Calculated properties

At the r2SCAN+rVV10 level, tetragonal Au2BaS2 (I41/amd) shows a mean linear thermal expansion (1000 K) of 9.7 ppm/K.

At the DFT (r2SCAN) level, yttrium aluminum garnet (Al5O12Y3) shows a mean linear thermal expansion (1000 K) of 8.7 ppm/K and a mean linear thermal expansion (1300 K) of 8.8 ppm/K.

At the DFT (r2SCAN) level, tetragonal CuPSiZr (P4/nmm) shows a mean linear thermal expansion (100 K) of 5.3 ppm/K, a mean linear thermal expansion (200 K) of 8.9 ppm/K, a mean linear thermal expansion (300 K) of 10.0 ppm/K, a mean linear thermal expansion (400 K) of 10.5 ppm/K, a mean linear thermal expansion (500 K) of 10.7 ppm/K and a mean linear thermal expansion (700 K) of 11.0 ppm/K.

At the DFT (r2SCAN) level, hexagonal InLaRh (P-62m) shows a mean linear thermal expansion (1000 K) of 14.6 ppm/K.

According to DFT (r2SCAN), Ti4Co7Ge6 (Im-3m) has a mean linear thermal expansion (1000 K) of 11.0 ppm/K and a mean linear thermal expansion (1300 K) of 11.0 ppm/K.

According to DFT (r2SCAN), hexagonal AsCuSr (P63/mmc) has a mean linear thermal expansion (100 K) of 10.9 ppm/K, a mean linear thermal expansion (200 K) of 13.9 ppm/K, a mean linear thermal expansion (300 K) of 14.6 ppm/K, a mean linear thermal expansion (400 K) of 14.8 ppm/K, a mean linear thermal expansion (500 K) of 14.9 ppm/K and a mean linear thermal expansion (700 K) of 15.1 ppm/K.

According to DFT (r2SCAN), hexagonal CoNb3S6 (P6322) has a mean linear thermal expansion (1000 K) of 10.3 ppm/K.

According to DFT (r2SCAN), FeCo3 (Fm-3m) has a mean linear thermal expansion (1000 K) of 9.7 ppm/K and a mean linear thermal expansion (1300 K) of 9.8 ppm/K.

At the DFT (r2SCAN) level, In6IrO12 (R-3) shows a mean linear thermal expansion (100 K) of 2.5 ppm/K, a mean linear thermal expansion (200 K) of 5.0 ppm/K, a mean linear thermal expansion (300 K) of 6.4 ppm/K, a mean linear thermal expansion (400 K) of 7.1 ppm/K, a mean linear thermal expansion (500 K) of 7.5 ppm/K and a mean linear thermal expansion (700 K) of 7.8 ppm/K.

At the r2SCAN+rVV10 level, cubic ordered Cd0.75Zn0.25Te (P-43m) shows a mean linear thermal expansion (1000 K) of 6.3 ppm/K and a mean linear thermal expansion (1300 K) of 6.4 ppm/K.

At the DFT (r2SCAN) level, tetragonal Nb5P4Pd4 (I4/m) shows a mean linear thermal expansion (100 K) of 5.4 ppm/K, a mean linear thermal expansion (200 K) of 7.9 ppm/K, a mean linear thermal expansion (300 K) of 8.7 ppm/K, a mean linear thermal expansion (400 K) of 9.0 ppm/K, a mean linear thermal expansion (500 K) of 9.2 ppm/K and a mean linear thermal expansion (700 K) of 9.4 ppm/K.

At the r2SCAN+rVV10 level, In4Sb3As (P-43m) shows a mean linear thermal expansion (1000 K) of 5.7 ppm/K and a mean linear thermal expansion (1300 K) of 5.7 ppm/K.